DFT results

With r²SCAN, we obtain for PrNi$_2$ (Fd-3m) an absorption of a small sphere in water (400 to 700 nm) of 11 μm²/μm³ and an absorption of a small sphere in water (700 to 1350 nm) of 3.9 μm²/μm³.
Calculations on Ti$_5$Mo$_2$Rh (Pbam) with r²SCAN yield a magnetic moment of 0.14 μB/atom.
With r²SCAN, we obtain for CuMgCr$_4$Se$_8$ (F-43m) a mean Bader charge (Cu) of 0.50 e, a mean Bader charge (Mg) of 1.64 e, a mean Bader charge (Cr) of 1.27 e and a mean Bader charge (Se) of -0.90 e.
With r²SCAN, we obtain for Ag$_2$HgSF$_2$ (Cmcm) a field gradient Vzz (Ag) of -16.0 ×10²¹ V/m², a field gradient's asymmetry (Ag) of 0.90, a field gradient Vzz (S) of -4.45 ×10²¹ V/m², a field gradient's asymmetry (S) of 0.46, a quadrupole coupling size (S) of 7.46 MHz and a highest NQR line (S) of 3.86 MHz.
Calculations on SrPdZrTe$_3$ (P2$_1$/m) with r²SCAN+rVV10 yield a reflectance (450 nm) of 38 %, a reflectance (550 nm) of 35 %, a reflectance (633 nm) of 39 % and a reflectance (650 nm) of 38 %.
With r²SCAN, we obtain for LiErS$_2$ (R-3m) a shear modulus of 33.3 GPa, a Young's modulus of 82.8 GPa, a Poisson ratio of 0.24, a density of 4.97 g/cm³, a hydrostatic bulk modulus of 51.9 GPa and a universal anisotropy index of 0.81.
With r²SCAN, we obtain for TiNi$_5$P (P4/mmm) a unscreened plasma energy of free electrons of 2.64 eV, a least unscreened plasma energy over polarisations of 2.48 eV, a lowest plasmon of 17.14 eV, a sunlight absorbed by an opaque piece of 40 %, a daylight through a 10 nm film of 13 % and a width of hyperbolic range of 0.00 eV.
Calculations on ZrAgB (Cmcm) with r²SCAN yield a colour CIELAB (L*) of 73, a colour CIELAB (a*) of 2, a colour CIELAB (b*) of 0.00 and a colour CIELAB (C*) of 2.
Calculations on Pb3IrO7 (Cmcm) with HSE06 yield a sizes of the largest moments within atomic spheres (Ir) of 0.48 μB.
Calculations on Nb$_6$SnSb (Pm-3) with r²SCAN yield a theoretical band gap with spin-orbit coupling of 0.00 eV.
With r²SCAN, we obtain for Cu$_2$PtSn (Pmmn) a permittivity at 633 nm (ε1) of -5.4 and a permittivity at 633 nm (ε2) of 12.
With r²SCAN, we obtain for Ca$_2$Ag$_4$Zn$_3$Ga (P-4m2) a reflectance (450 nm) of 76 %, a reflectance (550 nm) of 83 %, a reflectance (633 nm) of 84 % and a reflectance (650 nm) of 84 %.
With r²SCAN+rVV10, we obtain for BaGaSbF (P4/nmm) an electrons per atom (filled shells, Ba 5p) of 6.0, a band centre from the Fermi level (filled shells, Ba 5p) of -14.49 eV, an electrons per atom (filled shells, Ga 4s) of 1.4, a band centre from the Fermi level (filled shells, Ga 4s) of -6.14 eV, an electrons per atom (filled shells, Ga 4p) of 1.9 and a band centre from the Fermi level (filled shells, Ga 4p) of -4.56 eV.
With r²SCAN+U, we obtain for K$_4$HgNp$_3$O$_{12}$ (Im-3m) a nearest neighbours (Np–O) of 1.93 Å, a nearest neighbours (Hg–O) of 2.35 Å and a nearest neighbours (K–O) of 3.02 Å.
Calculations on CrHfVO$_6$ (P4$_2$nm) with r²SCAN+U yield a nearest neighbours (V–O) of 1.83 Å, a nearest neighbours (Cr–O) of 1.95 Å and a nearest neighbours (Hf–O) of 2.03 Å.
Calculations on Ni5Pd3 (P4/mmm) with r²SCAN yield a resistivity times mean free path along worst axis of 12.9 ×10⁻¹⁶ Ω m² and a spin polarisation of current of 40 %.
Calculations on Na$_2$CuZnF$_6$ (P2$_1$/c) with r²SCAN yield a formation energy of -2.53 eV/atom.
Calculations on CaPtH2F8 (C2/m) with r²SCAN+rVV10 shifted to the HSE06 gap yield an onset of direct absorption at 1 per μm of 5.32 eV, a theoretical onset above band gap of 0.50 eV, an onset of direct absorption at 10 per μm of 7.38 eV, a direct absorption at 589 nm of 0.00 per μm and an efficiency of an ideal solar cell 0.5 μm thick by direct absorption of 0.0 %.
Calculations on Y$_5$Pd$_2$Sn (I4/mcm) with r²SCAN yield an electrons per atom (filled shells, Sn 5p) of 3.3 and a band centre from the Fermi level (filled shells, Sn 5p) of -2.15 eV.
Calculations on LaNi$_5$Ga$_2$ (Immm) with r²SCAN yield a mean Bader charge (La) of 1.46 e, a mean Bader charge (Ni) of -0.31 e and a mean Bader charge (Ga) of 0.05 e.
With r²SCAN, we obtain for Pd$_3$AuAl$_4$ (R3) a theoretical band gap with spin-orbit coupling of 0.00 eV.
With r²SCAN+U, we obtain for VF2 (P42/mnm) a mean spins with what they induce (V) of 3 μB.
Calculations on LaPd4Sn12 (Im-3) with r²SCAN yield a volume of 24.8 Å³/atom.
With r²SCAN, we obtain for LaTmO$_3$ (Pnma) a distance to the next valence band of 0.00 eV.